First-principles data

Task: estimate the r²SCAN+D3(BJ)-ATM result for the Ti2NbCN2(100) surface (space group I4mm, tetragonal) (4.6 Å thick).
Answer: surface energy 3.44 J/m2

Q: What does HSEsol+SOC give for the BiGaTeO6(11-20) surface (space group P312, trigonal) (10.4 Å thick) (remark: doubtful: it includes the strain energy of another functional's geometry)?
A: The surface energy is 1.12 J/m2.

Q: What does DFT-PBEsol give for the (100) surface of Pt2Pd3Zn2 (space group C2/m) (13.1 Å film)?
A: The surface energy is 1.96 J/m2.

Q: What does PET-OMat-S (machine-learned potential) give for the Sc3RuRh2Ga3(10-10) surface (space group P-62m, hexagonal) (6.3 Å thick)?
A: The surface energy is 1.52 J/m2.

Task: estimate the DFT (LDA) result for the Zr2ZnIn(100) surface (space group I4/mmm, tetragonal) (8.7 Å thick) (remark: doubtful: it includes the strain energy of another functional's geometry).
Answer: surface energy 1.68 J/m2

Task: estimate the DFT-HSE06 result for the V11Pt(001) surface (space group Immm, orthorhombic) (18.7 Å thick) (remark: doubtful: it includes the strain energy of another functional's geometry).
Answer: surface energy 3.13 J/m2

Task: estimate the DFT (LDA) result for the (001) surface of KAu3Sn3 (space group Pmmn) (9.3 Å film).
Answer: surface energy 0.84 J/m2

Q: What does DFT-PBEsol give for the Zr2Ni3CuGa2(11-20) surface (space group P3m1, trigonal) (4.1 Å thick)?
A: The surface energy is 1.99 J/m2.

Task: estimate the DFT (LDA) result for the Ag3SeF2(010) surface (space group Immm, orthorhombic) (7.7 Å thick).
Answer: surface energy 0.50 J/m2

Task: estimate the DFT-r2SCAN result for the Ti2Ge(101) surface (space group I4/mcm, tetragonal) (15.6 Å thick).
Answer: surface energy 1.96 J/m2

Task: estimate the PET-MAD-S 1.6 (machine-learned potential) result for the Os2B3(10-10) surface (space group P63/mmc, hexagonal) (7.6 Å thick).
Answer: surface energy 2.91 J/m2

Task: estimate the r²SCAN+rVV10 result for the Sc2Fe3Cu(10-10) surface (space group P63/mmc, hexagonal) (4.2 Å thick) (remark: doubtful: it includes the strain energy of another functional's geometry).
Answer: surface energy 1.95 J/m2

Q: What does HISS give for the (11-20) surface of Zr3Ta2AlC2 (space group P3m1) (7.9 Å film) (remark: doubtful: it includes the strain energy of another functional's geometry)?
A: The surface energy is 2.50 J/m2.

Q: What does PET-OMat-S+D3(BJ) (machine-learned potential) give for the SrCuBiSe3(010) surface (space group P21/m, monoclinic) (8.2 Å thick)?
A: The surface energy is 0.68 J/m2.

Q: What does DFT-PBEsol give for the MgRhCoSi(110) surface (space group F-43m, cubic) (4.1 Å thick)?
A: The surface energy is 1.50 J/m2.

Q: What does DFT-PBEsol give for the Mg4Zn3(0001) surface (space group P63/m, hexagonal) (11.5 Å thick)?
A: The surface energy is 0.72 J/m2.